Simulation summary

compound, space group, system, functional, remark, result
TaPt2Ni, Pmmn, "(100) surface, 6.6 Å film", DFT (r2SCAN), -, surface energy 2.17 J/m²
A15 Nb3Ir, -, -, AM05, -, N(E) within ~0.4 eV of EF 0.767 states/eV per atom
YbMgGe, Pnma, "(100) surface, 14.4 Å film", DFT-PBEsol, -, surface energy 1.05 J/m²
RhSbS(0 0 1) slab, P2_13, 12.0 Å film, hybrid DFT (HSE06), -, theoretical minimum direct band gap 0.894 eV
silicon sesquitelluride (Si2Te3), -, isolated sheet, TASK, -, work function 4.40 eV
PdZnF6, R-3, -, DD-RSH-CAM, -, theoretical largest eigenvalue gap in the neighborhood of the Fermi level 6.590 eV; theoretical occupied-unoccupied gap 6.590 eV
CsBeF3(0 0 1) slab, P2_12_12_1, 12.9 Å film, DFT (LDA), -, theoretical electronic band gap 6.41 eV
barium nickel tetrafluoride (BaNiF4), Cmc2_1, "(0 1 0)-oriented surface, 7.2 Å film", hybrid DFT (HSE06), -, electron affinity χ 2.81 eV
Nb5In(1 1 0) slab, P4/mmm, 7.2 Å film, DFT (r2SCAN), -, surface energy 2.09 J/m²
Hf3Rh2CuGaAl2(0 1 0) slab, Amm2, 18.5 Å film, r2SCAN+SOC, doubtful, N(E) within ~0.2 eV of EF 0.416 states/eV per atom
Ge5Si7C4, P1, -, DFT (LDA), -, N(E) within ~0.4 eV of EF 0.122 states/eV per atom
Ruddlesden-Popper Sr3Fe2O6(1 0 1) slab, -, 7.5 Å film, DFT (r2SCAN), not the ground state, average distance from each atom to its closest neighbor 2.071 Å; slab thickness between the outermost nuclei 7.245 Å; shortest interatomic distance 1.843 Å
CV2, P-3m1, "substitutional Re impurity at the vanadium site (Re_V), 1 in 18", r2SCAN+SOC, -, N(E) within ~0.4 eV of EF 0.511 states/eV per atom
YTaN2O(1 0 0) slab, Pnma, 11.4 Å film, DFT (r2SCAN), -, surface energy 1.63 J/m²
RbK2ReO4, I-4, -, SCAN+rVV10, doubtful, reciprocal of the direction-averaged inverse hole effective mass 4.807 m0
WTiV2O8, Cmmm, "Nb substituting for V, 1 in 4", DFT (r2SCAN), -, unit cell dimension a 6.560 Å; b-axis lattice constant 6.648 Å; c-axis lattice parameter 5.933 Å; average of the 6 shortest interatomic distances from the doping site 1.992 Å; ΔV_atom/V_atom 2.885 %